Simulation summary

| compound | space group | system | method | remark | result |
|---|---|---|---|---|---|
| NdMnB₄ | Pbam | - | PBE | 4f levels left out | calculated gap between filled and empty bands at the mesh's k-points, which can be wider than the band gap (0 if under 0.1 eV) 0.00 eV |
| CaLaNi2O5 | P4/mmm | - | PBE+U | - | volume 12.8 Å³/atom |
| Sr₄Y₂Fe₂O₉ | Fmmm | - | r2SCAN | - | largest spin moment on one atom 3.540 μB |
| SnPb₂SiGe₄ | Amm2 | +1.5% biaxial strain in the (010) plane | r2SCAN | - | energy relative to the unstrained cell 4.119 meV/atom; mean in-plane stress, positive in tension 1.550 GPa |
| WMoS₂Se₂ | P3m1 | +3% biaxial strain in the (0001) plane | GFN1-xTB (tight binding) | - | energy relative to the unstrained cell 18.80 meV/atom; mean in-plane stress, positive in tension 5.232 GPa |
| WMoO₆ | P4mm | - | LDA | doubtful: it includes the strain energy of another functional's geometry | energy of formation -2.32 eV/atom |
| C40 NbSi₂ | P6₄22 | - | LDA | - | density of states within about 0.2 eV of the Fermi level 0.380 states/eV per atom |
| Ag2Se | P212121 | +1.5% biaxial strain in the (001) plane, other dimensions held | PET-MAD-S 1.6 (machine-learned potential) | - | energy relative to the unstrained cell 4.163 meV/atom; mean in-plane stress, positive in tension 2.133 GPa |